First-principles data

The band of the umbrella of GeH3 bonded to Ge (one mode per cell) at the reacting site after the step GeH4(g) → GeH3* + H* (at the two atoms of one dimer (bare Ge and bare Ge)) on otherwise H-terminated Si(001)-2×1 (simulation cell of 2.4 nm²) was studied in r2SCAN+rVV10 (remark: not checked against measurements; the product may have lower forms), where its per-cell infrared absorption intensity for light polarized normal to the surface equals 110 km/mol.
Within r2SCAN ΔSCF on r2SCAN+rVV10 geometries, an O atom (in C2H6AlO; bonded to H and Al; accepting an H bond from O) of the adsorbed product of the step O-AlEt2* + H2O → O-AlEt(OH)* + C2H6 (earlier: AlEt3 monomer binds at O-H and loses Et as C2H6) on amorphous InGaZnO4 with 6.9 OH groups/nm² (surface coverage 0.86 nm⁻²) (remark: its lab check passed, but had no case like this; one small patch, and a learned potential made the glass; the surface is metastable, as it has a lower form; the product may have lower forms) is found to have an O 1s BE (vs. E_vac of the adsorbate-free surface, one-point calibration to experiment) of 535.66 eV, a XPS chemical shift of O 1s from the substrate component of 1.11 eV, an O 1s core-level shift excluding final-state screening, relative to the same line of the substrate of -0.71 eV and a final-state term of ΔE_B(O 1s) relative to the substrate peak of 1.82 eV.
interstitial O near the interface of amorphous ZrO2 on amorphous Al2O3 (0.9 Å into the amorphous Al2O3 from interface 1, bonded to 2 Al + 1 Zr at charge +2, bonded to 3 Al at charge -2) was studied in HSE (remark: one site in one model; a metastable level; not converged with the cell's size; its depth differs with its charge; this method missed its lab check; includes rebonding), where its vertical CTL (-1 → -2) referenced to the VBM of a-ZrO2 equals 3.68 eV, its energy gained by relaxing the defect in charge state -2 from the geometry of charge state -1 equals 2.34 eV and its configuration-coordinate difference ΔQ between the -1 and -2 charge states equals 14.7 amu^½ Å.
Within r²SCAN, substitutional silicon on the zinc site complexed with substitutional magnesium on the zinc site in wurtzite ZnO (P63mc) (charge +2, Cs symmetry, local vibrational mode: the 5th highest of 9 found about its light atoms) (remark: its lab check passed, but had no case like this; further local modes may be missing; may lie within the host's longitudinal optical band) is found to have an ω_harm of 597 cm^-1 and a vibrational frequency in the harmonic approximation with magnesium-26 rather than magnesium-24 in the defect center of 591 cm^-1.